Simulation summary

amorphous phase of HfO2, reaction Hf-O + HF → Hf-F + H-O of one molecule with one Hf-O bond, after reaction at a single typical 2.01 Å bond, target Hf originally 5-fold coordinated by O, leaving O 3-fold by Hf at 104° and 137° to the bond | r²SCAN+rVV10 (remark: a learned potential made the glass; other bonds change too; the molecule splits at another bond first; the attacked bond doesn't fully break) | distance between the attacked Hf and the leaving O: 2.18 Å | d(Hf–F) between the attacked atom and the F from the molecule: 2.04 Å | separation of the migrating hydrogen from the molecule-derived fluorine: 3.50 Å | d(O_leaving–H_transferred): 0.97 Å
amorphous HfSiO4, reaction Hf-O + H2O → Hf-OH + H-O of one molecule with one Hf-O bond, at one 2.24 Å bond picked as typical, with the attacked Hf bonded to 6 O, and the leaving O to 1 Si and 2 Hf at angles of 104° and 127° to the bond, in the product | r²SCAN+rVV10 (remark: a learned potential made the glass; other bonds change too; the attacked bond doesn't fully break) | distance between the attacked Hf and the leaving O: 2.72 Å | d(Hf–O) between the attacked atom and the O from the molecule: 2.15 Å | separation of the migrating hydrogen from the molecule-derived oxygen: 2.76 Å | d(O_leaving–H_transferred): 0.98 Å